| compound | symmetry | system | functional | remark | result | lab value |
|---|---|---|---|---|---|---|
| Ba<sub>26</sub>YO<sub>26</sub>N | P-3m1, no. 164 | - | r2SCAN meta-GGA | - | compression modulus 73 GPa | - |
| Y7ScO12 | C2/c | (11-1) surface | r2SCAN meta-GGA | - | E<sub>surf</sub> 1.31 J m⁻² | - |
| MnFe<sub>2</sub>HfSb(PO<sub>4</sub>)<sub>6</sub> | P1, no. 1 | - | r2SCAN+U | - | density 3.85 g cm⁻³; formation energy with respect to competing phases 34 meV per atom | - |
| Si8BC6N | P-42m | - | r2SCAN meta-GGA | - | density 3.19 g cm⁻³; atomisation energy per atom 6.19 eV per atom | - |
| Ba<sub>16</sub>HfOsW<sub>6</sub>O<sub>40</sub>(11-1) | P1, no. 1 | - | r2SCAN meta-GGA | may be polar | E<sub>surf</sub> 0.58 J m⁻² | - |
| ThRu2P2 | Pnma | - | r2SCAN+rVV10 | - | atomic volume 16.3 A^3/atom | - |
| CaZnGe | P6<sub>3</sub>/mmc, no. 194 | - | GGA-PBEsol | - | theoretical bandgap energy 0.00 eV | - |
| Sr3MgBe5As6 | P31m | - | r2SCANh | - | magnetic moment per atom 0.00 μ_B/atom | - |
| SrCaYBiO<sub>6</sub>(1-12) | P-1, no. 2 | - | r2SCAN meta-GGA | - | E<sub>surf</sub> 1.18 J m⁻² | - |
| Ba2Y2O5 | Pbam | (120) surface | r2SCAN meta-GGA | may be polar | E<sub>surf</sub> 1.18 J m⁻² | - |
| Li3IrPd4Cd4In4 | P4/mmm | (001) surface | r2SCAN meta-GGA | on the LiPd side of (001), C next to Li and Pd, H to Pd | energy of dissociatively adsorbed CH<sub>4</sub> with adjacent fragments, using the r²SCAN functional 0.86 eV | - |
| rh-indium(III) oxide | - | - | r2SCAN+rVV10 | - | density 7.29 g cm⁻³; formation energy with respect to competing phases 16 meV per atom; atomisation energy per atom 4.66 eV per atom | density = 7.311 g/cm³ (hexagonal); In2O3 (Ia-3): cohesive energy = 4.46 eV per atom (heats of formation) |
| YNi<sub>4</sub>Ga | Cmmm, no. 65 | - | r2SCAN meta-GGA | - | E<sub>form</sub> -0.47 eV per atom | - |
| rock-salt strontium oxide | Fm-3m, no. 225 | - | the study of doping limits (r2SCAN, against HSE06's band edges) | - | p-type Fermi-level pinning energy above the valence-band maximum 0.19 eV; n-type doping limit below the CBM -0.35 eV | - |
| Ga3HfSe3S2 | P3m1 | - | r2SCAN meta-GGA | - | magnetic moment per atom 0.00 μ_B/atom | - |
| Er<sub>4</sub>Rh<sub>3</sub>Pt<sub>9</sub> | Pm-3m, no. 221 | - | r2SCAN meta-GGA | 4f moments left out; the magnetic order is undecided | magnetic moment per atom 0.08 μ_B/atom | - |